Simulation summary

Calculations on gaseous BMe(PH3) (name: methyl(phosphine)boron) with B2GP-PLYP-D3(BJ)//ωB97X-D3(BJ) (remark: not checked against measurements; a ground state's spin is unsure; a structure keeps a stray imaginary mode) yield an adiabatic IE with rearrangement upon ionization of 5.64 eV.
With r2SCAN+rVV10, we obtain for the reaction GeCl4(g) → GeCl3* + Cl* (dissociative adsorption; the two halves go to facing atoms of two dimer rows) at whichever two nearby dimer atoms give the lowest path (bare Ge and bare Ge) on clean Ge(001)-2×1 (2.56 nm² cell) (remark: not checked against measurements) a ΔE_ads before reaction (negative if bound) of -0.46 eV, a ΔE_rxn from the separated reactants to the product of -2.07 eV and a ΔE_rxn from the separated reactants to the product, at the most favourable site found of -2.46 eV.
With PBEsol ΔSCF on r2SCAN+rVV10 geometries, we obtain for a surface Ir atom (bonded to 9 Ir, and to Si of the adsorbate; 1.2 Å below the adsorbate-free surface's top heavy atom) beside reacted SiHCl3 (split into Cl2Si (on Ir and O), H (on O) and Cl (on Ir)) on 0.25 ML O(fcc)/Ir(111)-(2×2) (at a coverage of 0.98/nm²) (remark: its lab check passed, but had no case like this; other products may be lower) an Ir 4f7/2 BE (vs. EF, one-point calibration to experiment) of 60.59 eV and a XPS chemical shift of Ir 4f7/2 from the substrate component of -0.22 eV.
With HSE, we obtain for a Ga DB backed by three N atoms near the interface of SiO2 with the polar faces of Al0.25Ga0.75N (interface 1: metal-face Al0.25Ga0.75N(0001)/SiO2, 0.5 Å into Al0.25Ga0.75N) (remark: one site in one model; this method failed its lab check on Si and SiC) an Et − Ev (+1/0), Al0.25Ga0.75N of 3.16 eV and an Et − Ev (0/-1), Al0.25Ga0.75N of 3.67 eV.
Calculations on dissociation of adsorbed AlClF into AlCl* and F* on Al-terminated Al3Ta(110) with RPBE//rev-vdW-DF2 (remark: this method puts whole depositions too far uphill) yield a reaction energy for separately adsorbed reactants and products of 0.64 eV.
Calculations on HfCl4 adsorbed on a full inhibitor layer of 1,3-dimethylimidazol-2-ylidene (bound by IMe → C5H7N2* + ½ H2; 3.4 per nm²) on clean W(110) surface (cell footprint 1.48 nm²) with transition-state theory on rev-vdW-DF2//r2SCAN+rVV10 (remark: not checked against measurements; with estimated vibrations) yield a log10 of the first-order rate constant for molecular desorption in s⁻¹ at 150 °C of 12.0.
Calculations on SiF2 on (2×1) Si0.5Ge0.5(100) with the dimer dangling bonds saturated by hydrogen, one H per dimer atom (0.82 intact molecules per nm²) with ωB97M-V//r2SCAN+rVV10 (remark: not checked against measurements; one random arrangement of the alloy; at best metastable, as a reacted form is lower in r2SCAN+rVV10) yield an adsorption energy, negative when adsorption is favourable of -0.27 eV.
Calculations on a La-on-B substitution in zinc-blende boron arsenide with G0W0@r2SCAN + r2SCAN relaxation energies (remark: not converged with the cell's size; less sure for a partly filled d or f shell; not checked against measurements) yield a (0/+) thermodynamic transition level above the valence band edge of 0.47 eV.
Calculations on the Ba–Re pair (neutral atoms, isolated) (lowest state found, a positive value means Re is the positive end of the dipole) with scalar-relativistic r2SCAN yield a dipole moment at a separation of 1.5 Å of -0.78 D, a dipole moment at a separation of 1.6 Å of -1.03 D, a dipole moment at a separation of 1.8 Å of -2.03 D, a dipole moment at a separation of 2 Å of -5.70 D, a dipole moment at a separation of 2.2 Å of -6.25 D and a dipole moment at a separation of 2.4 Å of -6.77 D.
Calculations on the 24 Ga atoms in low-density amorphous InGaZnO4 (5.53 g/cm³) (defect-free, melt-quenched sample 7) with r²SCAN (remark: such values missed their lab check; a learned potential made the glass) yield a mean absolute ⁷¹Ga NQCC (C_Q) over all Ga nuclei of 17.5 MHz, an average magnitude of C_Q(⁷¹Ga) for the 18 Ga atoms bonded to 4 O of 17.8 MHz and an average magnitude of C_Q(⁷¹Ga) for the 5 Ga atoms bonded to 5 O of 13.8 MHz.
With HSE, we obtain for V_O defect in the interface region of a-Al2O3 on a-InGa3Zn2O8 (1.7 Å into the amorphous InGa3Zn2O8 from interface 2, total charge +2, reaction: H in the O vacancy + H on a nearby anion → the vacancy + H2) (remark: one path at one site in one model; an end point may not be fully relaxed; may include a change elsewhere in the stack; the reactants have a lower arrangement; not checked against measurements) a forward activation energy of 0.10 eV and a reaction energy, ΔE of -0.70 eV.
Calculations on titanium disilicide (Fddd) (Si excess of 0.2 at.%, cell axes labeled in order of increasing length) with RPBE + transition-state theory with r2SCAN vibrations (remark: the same calculation in r2SCAN missed its lab check on diffusion in compounds; leaves out a mechanism that could be faster; a lower path may exist) yield an activation energy for net-transport (non-tracer) diffusion of whole formula units along the a axis at 300 °C of 4.00 eV, a log10 of the mass-transport (not tracer) diffusion coefficient of whole formula units in cm²/s at 100 °C along the a axis of -56.1, a log10 of the mass-transport (not tracer) diffusion coefficient of whole formula units in cm²/s at 300 °C along the a axis of -37.2 and a log10 of the mass-transport (not tracer) diffusion coefficient of whole formula units in cm²/s at 400 °C along the a axis of -32.0.
With r2SCAN on r2SCAN+rVV10 geometries, we obtain for the reaction Si-CH3 + HCl → Si-Cl + CH4 of one molecule with one Si-CH3 bond in porous organosilicate glass (SiCOH) with two methyl groups to three Si (modelled as Si27C18O45H54) (at one 1.83 Å bond picked as typical, with the attacked Si bonded to 3 O and 1 C, and the leaving C to 3 H and 1 Si at angles of 110°, 110° and 112° to the bond) (remark: not checked against measurements; the glass is a bond-switching model) an initial-state energy (molecule next to the bond) referenced to the free gas and the bare glass of -0.21 eV.
Calculations on the gas-phase dissociative electron attachment e⁻ + BCl3(AsH3) → BCl2(AsH3)⁻ + Cl with B2GP-PLYP-D3(BJ)//ωB97X-D3(BJ) (remark: not checked against measurements) yield a thermochemical threshold at 0 K of 3.49 eV.
With B2GP-PLYP-D3(BJ)//ωB97X-D3(BJ), we obtain for the gas-phase dissociation InCl2(OSiMe3) → InCl(OSiMe3) + Cl (remark: not checked against measurements) a BDE(0 K) of 3.69 eV.
With B2GP-PLYP-D3(BJ)//ωB97X-D3(BJ), we obtain for the dissociative attachment process e + NbBr3 → Br⁻ + NbBr2 in the gas phase (remark: not checked against measurements) a thermochemical threshold at 0 K of 0.49 eV.
With PBE0-D3(BJ)//ωB97X-D3(BJ), we obtain for the gas-phase dissociative electron attachment e⁻ + TeMe(NHMe) → TeMe + NHMe⁻ (remark: not checked against measurements) a thermochemical threshold at 0 K of 1.60 eV.
Calculations on the reaction Rh(C2H4)(Cp)* → Rh(C2H4)* + (Cp)* on Al/Rh-terminated RhAl(110) with r2SCAN+rVV10//rev-vdW-DF2 (remark: the same calculation in rev-vdW-DF2 missed its lab check) yield an Ea from the adsorbed reactant of 0.45 eV.
Calculations on the reaction aniline → NHPh* + H* (by N-H scission, opening one of the surface's Si-O bonds) on NH2-covered SiO2(101) in the α-cristobalite phase with an areal density of 4.9 NH2/nm² (cell footprint 1.63 nm²) with r2SCAN+rVV10 (remark: this method missed its lab check on barriers; the slab has a lower form; the surface is metastable, as it has a lower form) yield a ΔE‡ (from the adsorbed state) of 2.20 eV and an apparent barrier (transition state vs. separated reactants) of 1.46 eV.
With HSE06-D3(BJ)//r2SCAN+rVV10, we obtain for the etch reaction 1/2 Al2O3(s) + 3 HCl(g) + 2 CO(g) → AlCl3(CO)2(g) + 1.5 H2O(g) of bulk crystalline Al2O3 (R-3c) (remark: only r2SCAN+rVV10 has a lab check's verdict; the last uptake includes an O atom's return to its site) an energy of the overall reaction per atom removed of 0.65 eV.
Calculations on an adlayer of Me-amd on Si-terminated IrSi(011) (axes b < a < c) (1.57 nm² cell, Me-amd: N,N'-dimethylacetamidinate) with RPBE//rev-vdW-DF2 (remark: not checked against measurements; a forced packing, past saturation) yield a ΔEf per adsorbate at θ = 4.4 nm⁻² (ref. CH4(g), NH3(g), H2(g)) of 6.19 eV and a ΔEf per adsorbate at θ = 5.1 nm⁻² (ref. CH4(g), NH3(g), H2(g)) of 6.65 eV.
With r²SCAN, we obtain for V_O defect in the interface region of a-HfO2 on a-InGa3Zn2O8 (0.1 Å into the amorphous HfO2 from interface 2, total charge +1, reaction: H in the O vacancy → the vacancy + H on a nearby anion) (remark: one path at one site in one model; the products have a lower arrangement; only H's modes are counted; not checked against measurements) a zero-point energy correction to the forward activation energy, with hydrogen of -0.029 eV, a zero-point correction to the forward migration or reaction barrier for ²H of -0.020 eV, a ΔZPE‡_rev (H) of -0.156 eV, a ΔZPE of the reverse barrier with deuterium of -0.110 eV, a change in reaction energy due to zero-point energy, for hydrogen of 0.127 eV and a zero-point energy correction to the reaction energy, with deuterium of 0.090 eV.
Calculations on slip along [100] on the (010) plane of platinum monogermanide (Pnma) (glide-plane interlayer distance 1.86 Å, b the shortest and c the longest cell axis) with LDA on r2SCAN geometries (remark: not checked against measurements) yield an unstable SFE with out-of-plane relaxation only of 1720 mJ/m².
Calculations on thermal atomic layer deposition of ruthenium from (p-cymene)(1,3-cyclohexadiene)ruthenium and N2O on the Ru(0001) surface (doses: 10 Pa for 2 s then 100 Pa for 10 s, with 5 s purges, chd: 1,3-cyclohexadiene, cymene: p-cymene) with a mean-field microkinetic model on rev-vdW-DF2 (worse than guessing on published processes) (remark: this model missed its lab check; the model has no sink for the precursor's carbon, so any that stays limits growth; no sign that the precursor is stable; rests on which adsorbates are assumed to crowd each other; the precursor may go on decomposing, so the real window may end far lower; the film may be impure) yield an atomic layer deposition window, upper temperature (scanned 50–400 °C) of 400 °C.
With r²SCAN, we obtain for interfacial C in the Mo(110)/Si3N4(0001) coincidence interface (beta polymorph of Si3N4) (interfacial solute density of one atom per 1.05 nm², 15:2 surface cells in coincidence at 19.5°, Si3N4 side strained by 3.6% and 1.5%) (remark: this method missed its lab check; an idealized interface, with no sites tried inside the Si3N4; the fracture surfaces are metastable) a Rice-Wang embrittlement energy per solute atom, signed negative for embrittlers and positive for cohesion enhancers, solute ending up on the Mo fracture surface of 0.10 eV and a W_sep(segregated) − W_sep(clean), solute on the Mo free surface of 0.02 J/m^2.
With optB88-vdW//rev-vdW-DF2, we obtain for HCOO* on Co(0001) (0.85 nm² of surface per periodic cell) (remark: not checked against measurements) a ΔEf per adsorbate at θ = 8.2 nm⁻² (ref. H2O(g), CH4(g), H2(g)) of 1.01 eV, a ΔEf per adsorbate at θ = 9.4 nm⁻² (ref. H2O(g), CH4(g), H2(g)) of 1.28 eV and a ΔEf per adsorbate at θ = 10.6 nm⁻² (ref. H2O(g), CH4(g), H2(g)) of 1.52 eV.
With PBE0-D3(BJ)/SMD//B3LYP-D4 with 12 explicit outer waters, we obtain for the solution-phase exchange [NbO(OH)4(H2O)]⁻ + HF ⇄ [NbOF(OH)3(H2O)]⁻ + H2O (solvent: water) (remark: not checked against measurements, and ωB97M-V/SMD's mean absolute error on binding constants is 1.8 log units) a logarithm of the equilibrium constant (log_10 K) at 25 °C of 5.2.
Calculations on the P–Sb pair (neutral atoms, isolated) (head-on impact, CM-frame energies, lowest electronic state obtained) with scalar-relativistic r2SCAN (remark: not checked against measurements) yield a r_min at 1 eV of 1.761 Å, a r_min at 3 eV of 1.698 Å, a r_min at 10 eV of 1.558 Å, a r_min at 30 eV of 1.348 Å, a r_min at 100 eV of 1.055 Å and a r_min at 300 eV of 0.806 Å.
Calculations on scission of surface-bound Sc(CH3)Cl2 into surface-bound ScCl2 and CH3 on the Al/Sc termination of Al3Sc(111) with harmonic transition-state theory on rev-vdW-DF2 (remark: this method missed its lab check on barriers) yield a log10(kf/s⁻¹) at 200 °C of 7.1, a log10(kf/s⁻¹) at 300 °C of 8.2, a log10(kf/s⁻¹) at 400 °C of 8.9 and a log10 of the backward rate constant in site⁻¹ s⁻¹ at 300 °C and unit coverages of 9.3.
With r2SCAN+rVV10, we obtain for a free-standing β-Ga2O3 (001) slab (C2/m phase) with 6 cation layers (2×1 slab with HCl adsorbed on both sides, 2 per 37 Å² on each, indexed to a 12.2 × 3.0 × 5.8 Å cell) (remark: not checked against measurements) a surface stress along the 6.08 Å cell edge (tensile positive) of -3.51 N/m, a surface stress in the in-plane direction orthogonal to the 6.08 Å edge of the surface cell (positive values tensile) of -1.02 N/m and a surface shear stress magnitude along the 6.08 Å cell vector of 0.00 N/m.
Calculations on an overlayer of N(CH3)2 on Si-terminated CoSi2(111) (1.12 nm² of surface per periodic cell) with optB88-vdW//rev-vdW-DF2 (remark: not checked against measurements; the surface itself rearranges; a forced packing, past saturation) yield a ΔEf per adsorbate at θ = 8.1 nm⁻² (ref. CH4(g), NH3(g), H2(g)) of 2.94 eV.
With PBEsol on r2SCAN+rVV10 geometries, we obtain for a free-standing ZrO2 slab (parent phase: polar orthorhombic Pca21, orientation: (101), cation layers: 7) (bulk polarization along c, pristine surfaces) (remark: not checked against measurements; it may have no barrier to the lower form; only metastable) a vacuum level on the side the polarization points toward minus that on the opposite side of -1.29 eV.